First-principles data

According to GGA-PBEsol, BaCaMo2N2 (P-4m2) has a Poisson's ratio (Hill) of 0.304, a longitudinal wave velocity of the polycrystalline aggregate of 5.228 km/s, a shear sound speed (polycrystalline) of 2.776 km/s and an elastic Debye temperature θ_D of 349.0 K.
According to GGA-PBEsol, orthorhombic intermetallic Au2AgAl (Immm) has a Poisson's ratio (Hill) of 0.409, a longitudinal wave velocity of the polycrystalline aggregate of 3.630 km/s, a shear sound speed (polycrystalline) of 1.426 km/s and an elastic Debye temperature θ_D of 189.6 K.
According to vdW-DF2, cubic Ba2CdSbO6 (Fm-3m) has a Poisson's ratio (Hill) of 0.300, a longitudinal wave velocity of the polycrystalline aggregate of 4.932 km/s, a shear sound speed (polycrystalline) of 2.635 km/s and an elastic Debye temperature θ_D of 344.8 K.
At the GGA-PBEsol level, ZrMoGe2Sb2 (P4mm) shows a Poisson's ratio (Hill) of 0.235, a longitudinal wave velocity of the polycrystalline aggregate of 5.302 km/s, a shear sound speed (polycrystalline) of 3.122 km/s and an elastic Debye temperature θ_D of 385.7 K.
At the LDA+U level, Cd6TiO8 (Fm-3m) shows a Poisson's ratio (Hill) of 0.352, a longitudinal wave velocity of the polycrystalline aggregate of 5.367 km/s, a shear sound speed (polycrystalline) of 2.565 km/s and an elastic Debye temperature θ_D of 366.4 K.
According to PET-MAD-S 1.6 (machine-learned potential), cubic ordered Mg0.5Zn0.5InF3 (Fm-3m) has a Poisson's ratio (Hill) of 0.319, a longitudinal wave velocity of the polycrystalline aggregate of 4.855 km/s, a shear sound speed (polycrystalline) of 2.504 km/s and an elastic Debye temperature θ_D of 348.4 K.
At the AM05 level, cubic calcium silicofluoride (Fm-3m) shows a Poisson's ratio (Hill) of 0.311, a longitudinal wave velocity of the polycrystalline aggregate of 6.462 km/s, a shear sound speed (polycrystalline) of 3.385 km/s and an elastic Debye temperature θ_D of 452.7 K.
According to PET-OMAD-S (machine-learned potential), antiperovskite Sr3SnO (Pm-3m) has a Poisson's ratio (Hill) of 0.200, a longitudinal wave velocity of the polycrystalline aggregate of 4.375 km/s, a shear sound speed (polycrystalline) of 2.678 km/s and an elastic Debye temperature θ_D of 295.7 K.
According to DFT-LDA, Sc3InO (Pm-3m) has a Poisson's ratio (Hill) of 0.238, a longitudinal wave velocity of the polycrystalline aggregate of 6.357 km/s, a shear sound speed (polycrystalline) of 3.727 km/s and an elastic Debye temperature θ_D of 484.9 K.
At the GGA-PBEsol level, monoclinic intermetallic ScTaIr2 (Pm) shows a Poisson's ratio (Hill) of 0.394, a longitudinal wave velocity of the polycrystalline aggregate of 4.252 km/s, a shear sound speed (polycrystalline) of 1.775 km/s and an elastic Debye temperature θ_D of 236.8 K.
At the GGA-PBEsol level, orthorhombic rubidium iron iridium arsenide (Rb2Fe3IrAs4) (C222) (remark: doubtful) shows a Poisson's ratio (Hill) of 0.264, a longitudinal wave velocity of the polycrystalline aggregate of 3.627 km/s, a shear sound speed (polycrystalline) of 2.054 km/s and an elastic Debye temperature θ_D of 248.3 K.
According to PET-MAD-S 1.6 (machine-learned potential), cubic intermetallic ScAu4Sn (F-43m) has a Poisson's ratio (Hill) of 0.435.
According to vdW-DF, cubic rubidium mercury selenide (Rb2HgSe) (Fm-3m) has a Poisson's ratio (Hill) of 0.315, a longitudinal wave velocity of the polycrystalline aggregate of 2.522 km/s, a shear sound speed (polycrystalline) of 1.310 km/s and an elastic Debye temperature θ_D of 131.6 K.
According to GGA-PBEsol, TiIrAuCu (Pmmm) has a Poisson's ratio (Hill) of 0.360, a longitudinal wave velocity of the polycrystalline aggregate of 4.584 km/s, a shear sound speed (polycrystalline) of 2.143 km/s and an elastic Debye temperature θ_D of 296.1 K.
At the rVV10 level, rhombohedral gallium tin lead selenide (Ga2SnPbSe2) (R3m) shows a Poisson's ratio (Hill) of 0.319.
At the GGA-PBEsol level, orthorhombic intermetallic Pt2CuAl (Pmmm) shows a Poisson's ratio (Hill) of 0.331, a longitudinal wave velocity of the polycrystalline aggregate of 4.760 km/s, a shear sound speed (polycrystalline) of 2.392 km/s and an elastic Debye temperature θ_D of 334.5 K.